First-principles data

Task: estimate the DFT-HSE06 result for a (0 1 0)-oriented surface of MgY₃Ir₃Zn₂ (No. 38) (12.2 Å film).
Answer: calculated band gap 0.00 eV